Simulation summary

With r²SCAN, we obtain for intermetallic Rh3AuZn4 (space group Pmmm) a Rh 4d projected DOS at the Fermi level (states/eV per Rh atom) of 0.53, an Au 5d projected DOS at the Fermi level (states/eV per Au atom) of 0.048 and a Zn 3d projected DOS at the Fermi level (states/eV per Zn atom) of 0.011. Calculations on KNaS (potassium sodium sulfide) (space group Pnma) with r²SCAN yield a VB1–VB2 splitting of 0.00 eV. With r²SCAN, we obtain for the 119Sn Mössbauer resonance in CaSnGe (calcium tin germanide) (space group P3m1) a Sn Mössbauer isomer shift with respect to CaSnO3 or SnO2 of 2.06 mm/s, a nuclear quadrupole splitting of Sn of 0.80 mm/s, a main component V_zz of the EFG tensor at Sn of -9.69 ×10²¹ V/m² and a Sn-site field-gradient asymmetry parameter of 0.00. With r²SCAN, we obtain for intermetallic Nb3Mo2Au (space group P4/mmm) a colour parameter L* of 83, a CIE a* of -1, a CIE 1976 b* coordinate of 6 and a C* (CIELAB color) of 6.